DFT results

the F-for-O substitution in amorphous In-Zn oxide with 1 In to every 3 Zn (in place of an O atom that was bonded to two Zn (1.92, 2.15 Å) and two In (2.17, 2.43 Å)) was studied in DFT-r2SCAN (remark: a learned potential made the glass; not checked against measurements; one site in one model), where its reaction energy of filling the O vacancy (negative if favourable) (from ½F2, charge 0 when empty and +1 when filled, Fermi level at the conduction band minimum) equals -4.85 eV and its reaction energy of filling the O vacancy (negative if favourable) (from ½F2, charge +2 when empty and +1 when filled, Fermi level at the conduction band minimum) equals -4.32 eV.
The reaction O-H* + Ru(dmbd)(CO)3 → O-Ru(CO)3(dmbd·H)* (Ru(dmbd)(CO)3 = tricarbonyl(2,3-dimethylbutadiene)ruthenium) at a full inhibitor layer of trimethoxy(propyl)silane (bound by Si(nPr)(OMe)3 + H* → SiC5H13O2* + CH4O; 2.8 per nm²) on amorphous SiO2 with 4.1 OH per nm² (1.45 nm² cell, gas at 10 Pa) was studied in transition-state theory on optB88-vdW//r2SCAN+rVV10 (remark: not checked against measurements; from a constrained structure, not a true saddle; one patch of a glass that a learned potential made; the final products' energy is unknown; the slab has a lower form; with estimated vibrations), where its log10 of the net rate per site in s⁻¹, ignoring competing reactions (150 °C) equals -60.6, its log10 of the net rate per site in s⁻¹, ignoring competing reactions (250 °C) equals -49.7 and its log10 of the net rate per site in s⁻¹, ignoring competing reactions (350 °C) equals -42.2.
Within r2SCAN+rVV10, P42/nmc-phase ZrO2 whose cation sites are 6.25% Y and whose O sites are 1.56% vacant, the vacancies compensating the dopant (epitaxially strained to the (001) plane of the polar phase at -3% biaxial strain, in its own lowest-energy orientation, single Zr30Y2O63 SQS) is found to have a mean Bader charge of Y of 2.25 e, a mean Bader charge of Zr of 2.69 e and a mean Bader charge of O of -1.35 e.
Within DFT-PBEsol, the band of the Si-H stretch of SiH bonded to three Si (one mode per cell) at the reacting site after the step SnH4(g) → SnH3* + H* (at the two atoms of one dimer (bare Si and bare Si)) on clean Si(001)-2×1 (2.4 nm² cell) (remark: the product may have lower forms) is found to have a harmonic wavenumber of 2089 cm-1.
Within DFT-r2SCAN, an O atom (bonded to 1 Ga and 2 Zn; 3.47 Å from the defect) at an O vacancy (charge 0; the missing O was bonded to 1 In and 3 Zn; nearest metals In at 1.5 Å, Zn at 1.8 Å, Zn at 1.9 Å, Zn at 2.6 Å and Zn at 3.0 Å) in amorphous In-Ga-Zn-O (In:Ga:Zn = 5:1:6) (remark: such values missed their lab check; a learned potential made the glass) is found to have a quadrupole coupling C_Q of ¹⁷O of -3.13 MHz and a field-gradient asymmetry η of 0.81.
Zr-N scission by HF2⁻ at an oxidized Zr nitride surface (aqueous, cluster model ZrF3-NHZr(OH)3) (with 3 extra explicit water molecules and 1 M etchant, route where the new group first attaches to the metal) was studied in B3LYP-D4/C-PCM (remark: this method missed its lab check; another path, with a much lower barrier, may be taken instead; the metal has fewer neighbors than in many solids, so may react far more easily than its film; the metal may hold too few waters; ωB97M-V's barriers on metals are below measured ones; forms with a further bridge, which can be much lower, were left out), where its Gibbs energy rise at 25 °C (between the two points that set ωB97M-V's barrier) equals 81.4 kJ/mol.
A C atom (in C2H6ClSi; bonded to 3 H and Si; one of 2 alike) of reacted SiMe2Cl2 (split into C2H6ClSi (on Co) and Cl (on Co and Si)) on adsorbate-free (111) surface of CoSi2 with Si/Co/Si as its top three atomic layers (surface coverage 0.91 nm⁻²) was studied in PBEsol ΔSCF on r2SCAN+rVV10 geometries (remark: its lab check passed, but had no case like this; other products may be lower), where its core-level C 1s binding energy (from the Fermi level, calibrated to one measured line) equals 283.19 eV.
An O atom (bonded to 1 In, 2 Ga and 1 Zn; 3.13 Å from the defect) at an O vacancy (charge 0; the missing O was bonded to 3 In and 1 Ga; nearest metals In at 1.8 Å, In at 2.0 Å, In at 2.2 Å, Ga at 2.4 Å and Ga at 3.3 Å) in glassy InGaZnO4 was studied in DFT-r2SCAN (remark: not checked against measurements; a learned potential made the glass; with the core hole its sign may differ), where its initial-state O 1s binding-energy shift (relative to its element's mean in the defect-free film) equals 0.64 eV and its initial-state O 1s binding-energy shift (relative to the same atom without the defect) equals 0.16 eV.
Within harmonic transition-state theory on RPBE//rev-vdW-DF2, Al(acac)Cl* → AlCl* + acac* on the Al/Ni-terminated NiAl(110) surface (acac: acetylacetonate) is found to have a log10 of the forward rate constant in s⁻¹ (200 °C) of -6.0, a log10 of the forward rate constant in s⁻¹ (300 °C) of -2.7, a log10 of the forward rate constant in s⁻¹ (400 °C) of -0.3 and a log10 of the backward rate constant in s⁻¹ (300 °C, per site at unit coverages) of 5.2.
An O atom (bonded to 3 Ga; 3.84 Å from the defect) at an O vacancy (charge 0; the missing O was bonded to 3 Ga; nearest metals Ga at 1.5 Å, Ga at 1.7 Å, Ga at 2.2 Å, Ga at 3.3 Å and Ga at 3.5 Å) in amorphous Ga2O3 was studied in DFT-r2SCAN (remark: such values missed their lab check; a learned potential made the glass), where its quadrupole coupling C_Q of ¹⁷O equals 5.37 MHz and its field-gradient asymmetry η equals 0.59.
the dissociative (e,2e) reaction of gas-phase CF2I2 leading to neutral CF2I and the I⁺ ion was studied in PBE0-D3(BJ)//ωB97X-D3(BJ), where its thermochemical threshold energy at 0 K equals 12.31 eV.
OCHNCHC(O)O* → CHNCHO* + CO2* on Cu(111) was studied in harmonic transition-state theory on optB88-vdW//rev-vdW-DF2 (remark: the same calculation in rev-vdW-DF2 missed its lab check on barriers), where its log10 of the forward rate constant in s⁻¹ (200 °C) equals 4.6, its log10 of the forward rate constant in s⁻¹ (300 °C) equals 6.4, its log10 of the forward rate constant in s⁻¹ (400 °C) equals 7.6 and its log10 of the backward rate constant in s⁻¹ (300 °C, per site at unit coverages) equals 7.1.
The reaction Si-N + H2O → Si-OH + H-N of one molecule with one Si-N bond in amorphous Si46N32C26H28 (SiCN:H, [H] = 21 at.%) (site-averaged over 3 representative bonds) was studied in rev-vdW-DF2 on r2SCAN+rVV10 geometries (remark: barely checked against measurements; the glass is a bond-switching model; this glass's gap and easiest reactions may be those of defects; probably about 0.2 eV too low, to judge by coupled cluster on molecules; many such bonds gave no path; at some sites the attacked bond doesn't fully break; at some sites a higher saddle may lie on the way; at some sites it includes the molecule's move from another atom, where it may react more easily), where its activation barrier (from the molecule's lowest state beside the bond) equals 1.69 eV.
gaseous IrH(PF3)2 (name: hydridobis(trifluorophosphine)iridium) was studied in ωB97M-V//ωB97X-D3(BJ), where its share of the extra electron's orbital in the relaxed anion that lies outside the free atoms' occupied shells equals 12 % and its root-mean-square radius of the extra electron's orbital in the relaxed anion equals 1.9 Å.
Within scalar-relativistic CCSD(T), an isolated pair of neutral Cs and La atoms (lowest electronic state found, relative to the separate atoms) (remark: not checked against measurements) is found to have an interaction energy (1.5 Å apart) of 69.39 eV, an interaction energy (1.6 Å apart) of 49.51 eV, an interaction energy (1.8 Å apart) of 25.81 eV, an interaction energy (2 Å apart) of 13.42 eV, an interaction energy (2.2 Å apart) of 6.748 eV and an interaction energy (2.4 Å apart) of 3.206 eV.
Within ωB97M-V//r2SCAN+rVV10, the reaction N-AlMe2* + NH3 → N-AlMe(NH2)* + CH4 (co-reactant's ligand exchange; following N-H* + AlMe3 → N-AlMe2* + CH4; the grafted Al is bonded to one N and two NH2 of the surface) on β-Si3N4 (0001) surface with NH2 and NH densities of 6.0 and 6.0 nm⁻², respectively (surface supercell of 1.50 nm²) (remark: r2SCAN+rVV10 missed its lab check on barriers) is found to have an activation barrier (from the adsorbed state) of 1.77 eV, a transition-state energy (relative to the separated reactants) of 1.40 eV and a reverse barrier (from the adsorbed products) of 2.37 eV.
Heusler Ni2HfAl was studied in TASK (remark: not checked against measurements), where its Fermi surface area summed over both spins equals 32.5 Å⁻², its mean Fermi velocity equals 4.74 ×10⁵ m/s and its density of states at the Fermi level equals 0.616 states/(eV atom).
Within rev-vdW-DF2, adsorbed Zn atom on Zn-precovered Mo(110), precoverage 14.3 × 10¹⁴ cm⁻² (A = 1.12 nm²) is found to have a shortest bond from adsorbate Zn to surface Zn of 2.52 Å.
Within ωB97X-D3(BJ), gaseous RhMe(CO)3⁻ (doublet, anion of: tricarbonyl(methyl)rhodium) is found to have a lowest Hirshfeld spin population on one carbonyl ligand of 0.17 and a highest Hirshfeld spin population on one carbonyl ligand of 0.32.
Within RPBE//rev-vdW-DF2, the reaction Ir(CH2CHCH2)3* + H* → Ir(CH2CHCH2)2* + CH3CHCH2* on Si-terminated IrSi(011) (axes b < a < c) (remark: this method puts whole depositions too far uphill) is found to have a reaction energy (each species adsorbed separately) of -1.25 eV.
Within LAK ΔSCF on r2SCAN geometries, an O atom (neighbours Ga at 1.91 Å (which has 4 O), Zn at 2.04 Å (4 O), In at 2.14 Å (5 O), In at 2.21 Å (6 O); 3.8 Å from the defect) at an O vacancy (charge +2; the missing O was bonded to 2 In, 1 Ga and 1 Zn; nearest metals Ga at 2.3 Å, In at 2.3 Å, In at 2.5 Å, Zn at 2.7 Å and In at 3.6 Å) in amorphous In-Ga-Zn-O (In:Ga:Zn = 4:1:1) (remark: not checked against measurements; a learned potential made the glass; includes a lasting rearrangement of the glass; without the cell's charged background, about 0.2 eV higher per unit of positive charge) is found to have a core-level O 1s binding-energy shift (relative to its element's mean in the defect-free film) of 0.72 eV.
Random substitution of tantalum by ruthenium in TaC (space group Fm-3m, cubic) (6% of Ta sites, equivalent to 2.9 per 100 total lattice sites) was studied in DFT-PBEsol, where its density of states at the Fermi level equals 0.30 states/(eV atom).
Within vdW-DF2, BuOH adsorbed on Ru(0001), with a full layer of H in fcc hollows (molecularly adsorbed at 0.99 per nm²) (remark: not checked against measurements) is found to have an adsorption energy (negative if bound) of -0.44 eV.
Within r2SCAN with a full core hole, an O atom (of a hydroxyl; neighbours Zn at 2.01 Å (which has 4 O), Zn at 2.08 Å (5 O), In at 2.36 Å (6 O); H at 0.970 Å; 0.97 Å from the defect) at interstitial H (charge +1; as a hydroxyl; nearest metals Zn at 2.4 Å, Zn at 2.6 Å, Zn at 2.9 Å, In at 2.9 Å and In at 3.4 Å) in amorphous In-Ga-Zn-O (In:Ga:Zn = 1:1:2) (spectral broadening 1 eV, measured ZnO peak used as the energy calibration standard) (remark: not checked against measurements; a learned potential made the glass) is found to have a peak cross-section of the O K-edge absorption (1st of 3 peaks) of 1.16 Mb, a peak cross-section of the O K-edge absorption (2nd of 3 peaks) of 0.51 Mb and a peak cross-section of the O K-edge absorption (3rd of 3 peaks) of 0.48 Mb.
MoCl5 adsorbed on a full inhibitor layer of p-toluidine (bound by toluidine → C7H8N* + ½ H2; 2.0 per nm²) on clean (110) surface of tungsten (supercell area of 1.48 nm²) was studied in transition-state theory on r2SCAN+rVV10 (remark: not checked against measurements; each molecule is taken to wait as the bound ion; the adsorbed precursor is ionized, so this holds only at about one per cell; with estimated vibrations), where its Arrhenius activation energy of molecular desorption (400 °C) equals 2.96 eV, its log10 of the prefactor of molecular desorption in s⁻¹ (400 °C) equals 16.8, its log10 of the rate constant of molecular desorption in s⁻¹ (250 °C) equals -11.7, its log10 of the rate constant of molecular desorption in s⁻¹ (400 °C) equals -5.3 and its log10 of the rate constant of molecular desorption in s⁻¹ (550 °C) equals -1.3.
Within harmonic transition-state theory on optB88-vdW//rev-vdW-DF2, the elementary step CCHCHCHCC* + * → CHCHCHC* + C2* on Al-terminated Al3Ti(110) (remark: the same calculation in rev-vdW-DF2 missed its lab check on barriers; the barrier may be too low, as DFT didn't follow the whole path) is found to have a log10 of the forward rate constant in s⁻¹ (200 °C) of 3.6, a log10 of the forward rate constant in s⁻¹ (300 °C) of 5.3, a log10 of the forward rate constant in s⁻¹ (400 °C) of 6.6 and a log10 of the backward rate constant in s⁻¹ (300 °C, per site at unit coverages) of 3.6.
the asymmetric 43.2° grain boundary (5 -8 4)/(-10 -2 1) (Σ35) in fcc Ir was studied in PBEsol + Landauer transport (remark: the same calculation in r2SCAN missed its lab check; a form of nearly equal energy has another resistance), where its specific resistance equals 0.622 fΩ m², its mean electron reflection probability (incident from the (5 -8 4) grain) equals 55.0 %, its mean electron reflection probability (incident from the (-10 -2 1) grain) equals 56.2 % and its Landauer conductance per area equals 0.8941 ×10¹⁵ S/m².
An Al atom (bonded to 3 N, and to 2 Ru and Al of the surface) of intact adsorbed Al(NMe2)3 on bare RuAl(110) surface (surface coverage 1.00 nm⁻²) was studied in r2SCAN+rVV10, where its shortest bond length Al-N equals 1.90 Å, its longest bond length Al-N equals 1.92 Å, its bond length Al-Ru (to the surface) equals 2.64 Å, its bond length Al-Al (to the surface) equals 2.73 Å and its height above the adsorbate-free surface's top heavy atom equals 2.2 Å.
the reaction SiF2I* → SiF2* + I* on Si-terminated MnP-type RhSi(011) (axes b < a < c) was studied in harmonic transition-state theory on RPBE//rev-vdW-DF2 (remark: the saddle has no imaginary mode on a rigid slab), where its log10 of the forward rate constant in s⁻¹ (200 °C) equals 12.2, its log10 of the forward rate constant in s⁻¹ (300 °C) equals 12.2, its log10 of the forward rate constant in s⁻¹ (400 °C) equals 12.2 and its log10 of the backward rate constant in s⁻¹ (300 °C, per site at unit coverages) equals 9.5.
the gas-phase reaction MoF6 + Si(NH2)(OSiH3)3 → Mo(NH2)F5 + SiF(OSiH3)3 (second reactant: a molecular model of an amino group on oxide; surface modeled: silicon oxynitride) was studied in transition-state theory with Eckart tunneling on ωB97M-V//ωB97X-D3(BJ) (remark: not checked against measurements), where its log10 of the reaction probability per collision (100 °C, high-pressure limit) equals -9.9, its log10 of the reaction probability per collision (200 °C, high-pressure limit) equals -9.4, its log10 of the reaction probability per collision (300 °C, high-pressure limit) equals -9.2 and its log10 of the reaction probability per collision (400 °C, high-pressure limit) equals -8.9.
the aqueous-phase H2O2 oxidation of the Si-Si bond in SiHF-Si on a silicon (100) surface modeled by an edge of a ten-atom silicon cage with H termination (3 extra explicit H2O, [etchant] = 1 M, multistep oxidation pathway) was studied in LC-ωPBE-D3(BJ)/SMD//B3LYP-D4 (remark: this method missed its lab check), where its Gibbs energy barrier at 25 °C (largest rise from the reactants or any minimum reached first) equals 108.4 kJ/mol and its log10 of the Eyring rate per bond in s⁻¹ (25 °C, 1 mol/L of etchant) equals -6.2.
SiC (polytype 3C, space group F-43m, dopant Sb, Si-site dopant occupancy 3.7%, concentration 1.8×10²¹ cm⁻³) (periodically repeated neutral dopants, lattice constants fixed at the undoped r2SCAN values, no SOC) was studied in HSE06 on r2SCAN geometries (remark: not checked against measurements), where its dopant scattering potential for electrons (rms matrix element times cell volume, between states 0.96 Å⁻¹ apart and 0.89 eV from the band edge) equals 5 eV Å³.